r2SCAN+rVV10 predicts that a Pd (111)/lithium niobate-structured LiTaO3 (10−10) stack (remark: this method failed a lab check: a work of adhesion's change between two substrates) has a work of separation of 1.06 J/m^2, a W_adh (upper limit 2 × metal surface energy) of 1.06 J/m^2 and a wetting angle θ of 116 deg.
r²SCAN predicts that the largely disordered Cu3Nb/a-ZrO2 interface, interfacial oxygen 7 nm⁻² (remark: a learned potential made the glass; this method failed its lab check) has an effective work function of 4.068 eV.
r2SCAN+rVV10 gives an Ir (001)/B-terminated aluminium diboride-structured TiB2 (0001) stack a work of separation of 5.58 J/m^2, a W_adh (upper limit 2 × metal surface energy) of 5.58 J/m^2, a wetting angle θ of 55 deg and a metal–substrate distance of 1.92 Å.
r2SCAN with HSE06 band edges predicts that a TiNi3 contact on AlN (10-10) (remark: this method failed its lab check) has an n-type Schottky barrier height of 2.88 eV and a p-type Schottky barrier height of 2.72 eV.
r2SCAN+rVV10 gives trigonal CaMg2N2 (0001) covered by fcc Au (111) (remark: this method failed a lab check: work of separation) a work of separation of 1.35 J/m^2.
r2SCAN+rVV10 with HSE06 band edges predicts that tetragonal Pb2ZrTiO6 (110) [perovskite (100)] with a cubic PtP2 (100) overlayer has an Ev(PtP2) - Ev(Pb2ZrTiO6) of 1.93 eV.
r2SCAN+rVV10 gives a Pb (001)/orthorhombic perovskite-structured LaInO3 (100) stack (remark: this method failed a lab check: a work of adhesion's change between two substrates) a work of separation of 0.65 J/m^2, a W_adh (upper limit 2 × metal surface energy) of 0.65 J/m^2 and a wetting angle θ of 67 deg.
r²SCAN predicts that AlTi on amorphous SiO2 (remark: a learned potential made the glass) has an effective work function of 4.082 eV and a work function of the separated electrode of 4.020 eV.
r2SCAN+rVV10 with HSE06 band edges gives Pa-3 SrN2O6(110) on F-43m SiC(110) an Ev(SrN2O6) - Ev(SiC) of -3.70 eV and an Ec(SrN2O6) - Ec(SiC) of -0.14 eV.
r2SCAN+rVV10 with HSE06 band edges gives the Mg (10-10)–ZrSe3 monolayer interface (remark: the sheet didn't stay whole; this method failed a lab check: a barrier's change between two contacts, against spectra) an n-type Schottky barrier height of 0.206 eV and a p-type Schottky barrier height of 1.018 eV.
r2SCAN with HSE06 band edges gives a ReSi contact on Si (001), with Al segregated at the interface (remark: this method failed its lab check) an n-type Schottky barrier height of 0.63 eV and a p-type Schottky barrier height of 0.49 eV.
r2SCAN with HSE06 band edges predicts that a Hf5Ge3 contact on 3C-SiC (110) (remark: this method failed its lab check) has an n-type Schottky barrier height of 0.78 eV and a p-type Schottky barrier height of 1.44 eV.